{"compound": "AlCu₂ScO₄(010) surface", "space_group": "C2/m, no. 12", "system": "6.1 Å thick film", "method": "PBEsol", "ionization potential [eV]": 4.53}
{"compound": "MnLiAs", "space_group": "P4/nmm, no. 129", "system": "point defect Li_Mn×, 24-atom supercell, referenced to the pure elements", "method": "PET-OMat-S (machine-learned potential)", "defect formation energy [eV]": -0.75}
{"compound": "rock-salt RbBr(110) surface", "system": "9.7 Å thick film", "method": "MACE-MPA-0 (machine-learned potential)", "surface energy [J/m²]": 0.24}
{"compound": "BeCl₂", "space_group": "P-3m1, no. 164", "system": "sheet, 2-layer-thick film", "method": "rev-vdW-DF2", "electron affinity [eV]": 1.91}